First-principles data

Task: estimate the r²SCAN+rVV10 result for non-crystalline zirconium silicon yttrium oxide (Zr0.63Si0.29Y0.08O1.96) (remark: a learned potential made the glass; this method failed its lab check; its conductivities tend to be low).
Answer: Allen–Feldman thermal conductivity κ_AF at T = 100 K 0.428 W/(m K), Allen–Feldman thermal conductivity κ_AF at T = 150 K 0.597 W/(m K), Allen–Feldman thermal conductivity κ_AF at T = 200 K 0.715 W/(m K), Allen–Feldman thermal conductivity κ_AF at T = 250 K 0.798 W/(m K), Allen–Feldman thermal conductivity κ_AF at T = 400 K 0.934 W/(m K) and Allen–Feldman thermal conductivity κ_AF at T = 500 K 0.978 W/(m K)

Task: estimate the r²SCAN+rVV10 result for non-crystalline niobium titanium tantalum oxide (Nb0.36Ti0.36Ta0.28O2.32) (remark: a learned potential made the glass; this method failed its lab check; its conductivities tend to be low).
Answer: Allen–Feldman thermal conductivity κ_AF at T = 100 K 0.399 W/(m K), Allen–Feldman thermal conductivity κ_AF at T = 150 K 0.553 W/(m K), Allen–Feldman thermal conductivity κ_AF at T = 200 K 0.663 W/(m K), Allen–Feldman thermal conductivity κ_AF at T = 250 K 0.742 W/(m K), Allen–Feldman thermal conductivity κ_AF at T = 400 K 0.876 W/(m K) and Allen–Feldman thermal conductivity κ_AF at T = 500 K 0.920 W/(m K)

Task: estimate the r²SCAN+rVV10 result for non-crystalline titanium tungsten silicon oxide (Ti0.67W0.24Si0.09O2.24) (remark: a learned potential made the glass; this method failed its lab check; its conductivities tend to be low).
Answer: Allen–Feldman thermal conductivity κ_AF at T = 600 K 0.959 W/(m K)

Task: estimate the r²SCAN+rVV10 result for non-crystalline Sb-Se (46 at.% Se, balance Sb) (remark: a learned potential made the glass; this method failed its lab check; its conductivities tend to be low).
Answer: Allen–Feldman thermal conductivity κ_AF at T = 600 K 0.193 W/(m K)

Task: estimate the r²SCAN+rVV10 result for non-crystalline zinc tin aluminum oxide (Zn0.68Sn0.25Al0.07O1.285) (remark: a learned potential made the glass; this method failed its lab check; its conductivities tend to be low).
Answer: Allen–Feldman thermal conductivity κ_AF at T = 600 K 0.897 W/(m K)

Task: estimate the r²SCAN+rVV10 result for amorphous La59Hf31Zr5Te5 oxide (remark: a learned potential made the glass; this method failed its lab check; its conductivities tend to be low).
Answer: Allen–Feldman thermal conductivity κ_AF at T = 600 K 0.812 W/(m K)

Q: What does r²SCAN+rVV10 give for non-crystalline S-Sb-Ag-Se (23 at.% Sb, 20 at.% Ag and 7 at.% Se, balance S) (remark: a learned potential made the glass; this method failed its lab check; its conductivities tend to be low)?
A: The Allen–Feldman thermal conductivity κ_AF at T = 600 K is 0.221 W/(m K).

Q: What does r²SCAN+rVV10 give for non-crystalline ZTO (Sn:Zn = 77:23) (remark: a learned potential made the glass; this method failed its lab check; its conductivities tend to be low)?
A: The Allen–Feldman thermal conductivity κ_AF at T = 100 K is 0.441 W/(m K), the Allen–Feldman thermal conductivity κ_AF at T = 150 K is 0.588 W/(m K), the Allen–Feldman thermal conductivity κ_AF at T = 200 K is 0.689 W/(m K), the Allen–Feldman thermal conductivity κ_AF at T = 250 K is 0.760 W/(m K), the Allen–Feldman thermal conductivity κ_AF at T = 400 K is 0.871 W/(m K) and the Allen–Feldman thermal conductivity κ_AF at T = 500 K is 0.905 W/(m K).

Q: What does r²SCAN+rVV10 give for non-crystalline Al-Nb-O (cation ratio Al:Nb = 79:21) (remark: a learned potential made the glass; this method failed its lab check; its conductivities tend to be low)?
A: The Allen–Feldman thermal conductivity κ_AF at T = 100 K is 0.495 W/(m K), the Allen–Feldman thermal conductivity κ_AF at T = 150 K is 0.774 W/(m K), the Allen–Feldman thermal conductivity κ_AF at T = 200 K is 0.988 W/(m K), the Allen–Feldman thermal conductivity κ_AF at T = 250 K is 1.15 W/(m K), the Allen–Feldman thermal conductivity κ_AF at T = 400 K is 1.42 W/(m K) and the Allen–Feldman thermal conductivity κ_AF at T = 500 K is 1.50 W/(m K).

Q: What does r²SCAN+rVV10 give for non-crystalline hafnium silicon yttrium oxide (Hf0.65Si0.22Y0.13O1.935) (remark: a learned potential made the glass; this method failed its lab check; its conductivities tend to be low)?
A: The Allen–Feldman thermal conductivity κ_AF at T = 100 K is 0.366 W/(m K), the Allen–Feldman thermal conductivity κ_AF at T = 150 K is 0.502 W/(m K), the Allen–Feldman thermal conductivity κ_AF at T = 200 K is 0.602 W/(m K), the Allen–Feldman thermal conductivity κ_AF at T = 250 K is 0.675 W/(m K), the Allen–Feldman thermal conductivity κ_AF at T = 400 K is 0.795 W/(m K) and the Allen–Feldman thermal conductivity κ_AF at T = 500 K is 0.833 W/(m K).

Q: What does r²SCAN+rVV10 give for non-crystalline S-Ge-Sn (32 at.% Ge and 14 at.% Sn, balance S) (remark: a learned potential made the glass; this method failed its lab check; its conductivities tend to be low)?
A: The Allen–Feldman thermal conductivity κ_AF at T = 100 K is 0.189 W/(m K), the Allen–Feldman thermal conductivity κ_AF at T = 150 K is 0.212 W/(m K), the Allen–Feldman thermal conductivity κ_AF at T = 200 K is 0.224 W/(m K), the Allen–Feldman thermal conductivity κ_AF at T = 250 K is 0.230 W/(m K), the Allen–Feldman thermal conductivity κ_AF at T = 400 K is 0.238 W/(m K) and the Allen–Feldman thermal conductivity κ_AF at T = 500 K is 0.240 W/(m K).

Task: estimate the r²SCAN+rVV10 result for amorphous As24Ga14Sb14Se48 (remark: a learned potential made the glass; this method failed its lab check; its conductivities tend to be low).
Answer: Allen–Feldman thermal conductivity κ_AF at T = 100 K 0.150 W/(m K), Allen–Feldman thermal conductivity κ_AF at T = 150 K 0.160 W/(m K), Allen–Feldman thermal conductivity κ_AF at T = 200 K 0.164 W/(m K), Allen–Feldman thermal conductivity κ_AF at T = 250 K 0.167 W/(m K), Allen–Feldman thermal conductivity κ_AF at T = 400 K 0.169 W/(m K) and Allen–Feldman thermal conductivity κ_AF at T = 500 K 0.170 W/(m K)

Task: estimate the r²SCAN+rVV10 result for non-crystalline (Ti0.61Zr0.39)O2 (remark: a learned potential made the glass; this method failed its lab check; its conductivities tend to be low).
Answer: Allen–Feldman thermal conductivity κ_AF at T = 100 K 0.505 W/(m K), Allen–Feldman thermal conductivity κ_AF at T = 150 K 0.741 W/(m K), Allen–Feldman thermal conductivity κ_AF at T = 200 K 0.913 W/(m K), Allen–Feldman thermal conductivity κ_AF at T = 250 K 1.04 W/(m K), Allen–Feldman thermal conductivity κ_AF at T = 400 K 1.23 W/(m K) and Allen–Feldman thermal conductivity κ_AF at T = 500 K 1.30 W/(m K)

Q: What does r²SCAN+rVV10 give for non-crystalline Se-In-Sb (18 at.% In and 6 at.% Sb, balance Se) (remark: a learned potential made the glass; this method failed its lab check; its conductivities tend to be low)?
A: The Allen–Feldman thermal conductivity κ_AF at T = 600 K is 0.171 W/(m K).

Q: What does r²SCAN+rVV10 give for amorphous Ge30As25Se45 (remark: a learned potential made the glass; this method failed its lab check; its conductivities tend to be low)?
A: The Allen–Feldman thermal conductivity κ_AF at T = 100 K is 0.149 W/(m K), the Allen–Feldman thermal conductivity κ_AF at T = 150 K is 0.160 W/(m K), the Allen–Feldman thermal conductivity κ_AF at T = 200 K is 0.164 W/(m K), the Allen–Feldman thermal conductivity κ_AF at T = 250 K is 0.166 W/(m K), the Allen–Feldman thermal conductivity κ_AF at T = 400 K is 0.169 W/(m K) and the Allen–Feldman thermal conductivity κ_AF at T = 500 K is 0.170 W/(m K).

Q: What does r²SCAN+rVV10 give for non-crystalline Te-Si-Ge (22 at.% Si and 20 at.% Ge, balance Te) (remark: a learned potential made the glass; this method failed its lab check; its conductivities tend to be low)?
A: The Allen–Feldman thermal conductivity κ_AF at T = 100 K is 0.120 W/(m K), the Allen–Feldman thermal conductivity κ_AF at T = 150 K is 0.125 W/(m K), the Allen–Feldman thermal conductivity κ_AF at T = 200 K is 0.128 W/(m K), the Allen–Feldman thermal conductivity κ_AF at T = 250 K is 0.129 W/(m K), the Allen–Feldman thermal conductivity κ_AF at T = 400 K is 0.130 W/(m K) and the Allen–Feldman thermal conductivity κ_AF at T = 500 K is 0.131 W/(m K).